Computed values

intermetallic Ti2Pt, (100) slab, thickness ~8 Å, Rh replacing the outermost Pt atoms / PBEsol / density of electronic states g(E) within roughly 0.2 eV on either side of the Fermi level: 1.242 states/eV per atom
intermetallic V5Ir (100) surface [#65], 8.5 Å slab / r2SCAN+rVV10 / density of electronic states g(E) within roughly 0.2 eV on either side of the Fermi level: 0.901 states/eV per atom